DFT results

| formula | space group | case | theory | remark | result | experiment |
|---|---|---|---|---|---|---|
| Ni3PtRu3Ge4 | P3m1 | neutral interstitial oxygen, cell size N_atoms = 33 | rev-vdW-DF2 | - | N(E) within ~0.4 eV of EF 0.668 states/eV per atom | - |
| GaRh6Sc5 | Immm | neutral scandium monovacancy (site 3 of 3), cell size N_atoms = 24 | DFT (LDA) | - | N(E) within ~0.4 eV of EF 0.353 states/eV per atom | - |
| WTa2Ge3Si3 | C2 | hafnium substitutional on tantalum, 1 in every 6 substituted | rev-vdW-DF2 | - | N(E) within ~0.4 eV of EF 0.297 states/eV per atom | - |
| Mn11Si5 | Pm-3m | neutral manganese monovacancy (next to 8 Mn), cell size N_atoms = 32 | DFT-r2SCAN | - | N(E) within ~0.4 eV of EF 0.516 states/eV per atom; electron spin polarization in an energy window around EF -7.79 %; total spin magnetic moment of the cell 25.34 Bohr magnetons; maximum local spin moment 2.556 Bohr magnetons | - |
| Zr2Cr3Si | P63/mmc | neutral Zr vacancy, 36-atom cell | optB86b-vdW | - | N(E) within ~0.4 eV of EF 0.937 states/eV per atom | - |
| Zr3HfSeTe7 | Pm | neutral tellurium monovacancy (site 4 of 7), cell size N_atoms = 24 | HSE06+D3(BJ) | - | N(E) within ~0.4 eV of EF 0.302 states/eV per atom | - |
| Al2Ni4TiSc | P4/mmm | - | DFT (LDA) | - | N(E) within ~0.4 eV of EF 0.680 states/eV per atom | - |
| Ta2Ti2Ge3Si5 | C2 | neutral titanium monovacancy (next to 4 Ge, 6 Si and 4 Ta), cell size N_atoms = 24 | DFT-HSE06 | - | N(E) within ~0.4 eV of EF 0.229 states/eV per atom | - |
| Ti4La3SrO12 | Pmm2 | chlorine substitutional on oxygen (site 2 of 6), 1 in every 24 substituted | HSE12 | - | N(E) within ~0.4 eV of EF 0.207 states/eV per atom | - |
| Al2AuBaGe | I4mm | antimony substitutional on germanium, 1 in every 5 substituted | DFT-PBEsol | - | N(E) within ~0.4 eV of EF 0.325 states/eV per atom | - |
| KBaMo6Te6 | P-6 | - | DFT-PBEsol | doubtful | N(E) within ~0.4 eV of EF 0.340 states/eV per atom | - |
| Bi3TlCs4 | Pmm2 | - | DFT-r2SCAN | - | N(E) within ~0.4 eV of EF 0.386 states/eV per atom | - |
| La2Pt4NiGa3 | C222 | Pb substituting for Ga (5-fold site), 1 in 9 | r²SCAN+SOC | - | N(E) within ~0.4 eV of EF 0.583 states/eV per atom | - |
| Al3Ga3N4P2 | P3m1 | sulfur substitutional on nitrogen (site 3 of 4), 1 in every 12 substituted | r²SCAN+SOC | - | N(E) within ~0.4 eV of EF 0.119 states/eV per atom | - |
| MoHf5Si4 | P4/m | - | MS1 | - | N(E) within ~0.4 eV of EF 0.453 states/eV per atom | - |
| BiGaSr4 | C2/c | indium substitutional on bismuth, 1 in every 4 substituted | DFT-HSE06 | - | N(E) within ~0.4 eV of EF 0.537 states/eV per atom | - |
| 312 MAX phase Zr3C2Sn | - | neutral zirconium monovacancy (3-fold site), cell size N_atoms = 36 | DFT-PBEsol | - | N(E) within ~0.4 eV of EF 0.285 states/eV per atom | - |
| Zn2Sc | P-62m | neutral zinc monovacancy (next to 6 Sc and 3 Zn), cell size N_atoms = 27 | HISS | - | N(E) within ~0.4 eV of EF 0.412 states/eV per atom | - |
| CoCrTi2 | P4/mmm | - | BEEF-vdW | - | N(E) within ~0.4 eV of EF 1.002 states/eV per atom | - |
| SrRuGe3 | I4mm | Os substituting for Ru, 1 in 5 | r²SCAN+SOC | - | N(E) within ~0.4 eV of EF 0.512 states/eV per atom | - |
| HfZr3Sb2P2 | P3m1 | Br substituting for P (next to 3 Hf and 3 Zr), 1 in 8 | DFT-PBEsol | - | N(E) within ~0.4 eV of EF 0.293 states/eV per atom | - |
| Ni | Fm-3m | Hf substituting for Ni, 1 in 27 | DFT-r2SCAN | - | N(E) within ~0.4 eV of EF 1.139 states/eV per atom; electron spin polarization in an energy window around EF -71.52 %; maximum local spin moment 0.849 Bohr magnetons | - |
| L12 MnPt3 | Pm-3m | Ni substituting for Mn, 1 in 8 | OFR2 | - | N(E) within ~0.4 eV of EF 0.890 states/eV per atom; maximum local spin moment 3.833 Bohr magnetons | - |
| Ag5Al4 | I4/mmm | neutral C interstitial, 27-atom cell | DFT (LDA) | - | N(E) within ~0.4 eV of EF 0.326 states/eV per atom | - |
| TaZrHf3S10 | P3m1 | neutral sulfur monovacancy (site 5 of 10), cell size N_atoms = 45 | r²SCAN+D3(BJ) | - | N(E) within ~0.4 eV of EF 0.332 states/eV per atom | - |
| GaZnCo2Ir2Ti2 | P-4m2 | molybdenum substitutional on titanium (site 2 of 2), 1 in every 8 substituted | r²SCAN+rVV10 | - | N(E) within ~0.4 eV of EF 0.361 states/eV per atom; electron spin polarization in an energy window around EF 61.70 %; total spin magnetic moment of the cell 6.397 Bohr magnetons; maximum local spin moment 1.286 Bohr magnetons | - |
| Hf4Se7Te | P3m1 | - | rVV10 | - | N(E) within ~0.4 eV of EF 0.208 states/eV per atom | - |
| Al2Ag2Ba | I4/mmm | neutral silver monovacancy, cell size N_atoms = 25 | DFT-PBEsol | - | N(E) within ~0.4 eV of EF 0.566 states/eV per atom | - |
| LaScAl2 | Fm-3m | neutral Sc-on-La antisite, 64-atom cell | rev-vdW-DF2 | - | N(E) within ~0.4 eV of EF 0.536 states/eV per atom | - |
| D03 Mn3Si | - | - | SOGGA | doubtful | N(E) within ~0.4 eV of EF 0.945 states/eV per atom; electron spin polarization in an energy window around EF 67.51 %; maximum local spin moment 2.287 Bohr magnetons | ordered moment = 0.19 μB (D0_3, for Mn, 4.2 K, B/D sites) |
| Sn6CuAu3Ni2 | P-3m1 | neutral antisite gold on the tin sublattice (site 3 of 3), cell size N_atoms = 36 | DFT-PBEsol | - | N(E) within ~0.4 eV of EF 0.402 states/eV per atom | - |
| D022 Pd3Ta | - | tin substitutional on tantalum, doped with 11.1% tin | DFT-PBEsol | - | N(E) within ~0.4 eV of EF 0.393 states/eV per atom | - |